We ran r²SCAN, against HSE06's band edges on Cr on Al's site in InAl3P4 (space group P-43m) and found that its donor energy level below the bottom of the conduction band is 1.75 eV, its acceptor energy level E$_A$ measured from the top of the valence band is 1.55 eV, its ionisation energy of the defect's deepest level with respect to the closer band edge is 0.85 eV, its defect luminescence band maximum is 1.37 eV and its classical carrier capture barrier ΔE$_b$ is 2.61 eV.
When interstitial Zn in ZrSiO4 (space group I41/amd) is calculated with r²SCAN, against HSE06's band edges, the donor energy level below the bottom of the conduction band is 1.33 eV, the acceptor energy level E$_A$ measured from the top of the valence band is 5.86 eV and the ionisation energy of the defect's deepest level with respect to the closer band edge is 1.35 eV.
We ran r²SCAN, against HSE06's band edges on Na at an interstitial site ($\mathrm{Na_{i}}$) in alpha-bismuth niobate and found that its donor energy level below the bottom of the conduction band is 0.64 eV, its acceptor energy level E$_A$ measured from the top of the valence band is 3.71 eV and its ionisation energy of the defect's deepest level with respect to the closer band edge is 0.64 eV.
We ran r²SCAN, against HSE06's band edges on Zn at an interstitial site ($\mathrm{Zn_{i}}$) in Hf$_2$N$_2$O (space group P1) and found that its donor energy level below the bottom of the conduction band is 0.37 eV and its ionisation energy of the defect's deepest level with respect to the closer band edge is 0.37 eV.
We ran a hydrogen-like model (on r²SCAN+rVV10's band mass) on Cu at an interstitial site ($\mathrm{Cu_{i}}$) in Ag$_2$GeHgS$_2$Te$_2$ (space group C2) (remark: a hydrogen-like estimate) and found that its donor energy level below the bottom of the conduction band is 0.01 eV and its ionisation energy of the defect's deepest level with respect to the closer band edge is 0.01 eV.
When a N substitutional on O ($\mathrm{N_{O}}$) in BaK$_4$O$_{26}$Si$_4$Ta$_6$ (space group Amm2) is calculated with r²SCAN, against HSE06's band edges, the donor energy level below the bottom of the conduction band is 3.56 eV, the acceptor energy level E$_A$ measured from the top of the valence band is 2.11 eV and the ionisation energy of the defect's deepest level with respect to the closer band edge is 2.11 eV.
We ran r²SCAN, against HSE06's band edges on Cl at an interstitial site ($\mathrm{Cl_{i}}$) in scheelite erbium orthovanadate (remark: 4f levels left out) and found that its donor energy level below the bottom of the conduction band is 1.79 eV, its acceptor energy level E$_A$ measured from the top of the valence band is 2.48 eV and its ionisation energy of the defect's deepest level with respect to the closer band edge is 1.79 eV.
We ran r²SCAN, against HSE06's band edges on Cl at an interstitial site ($\mathrm{Cl_{i}}$) in Cu$_2$HgS$_4$Sn (space group I-42m) and found that its donor energy level below the bottom of the conduction band is 0.13 eV, its acceptor energy level E$_A$ measured from the top of the valence band is 0.55 eV and its ionisation energy of the defect's deepest level with respect to the closer band edge is 0.13 eV.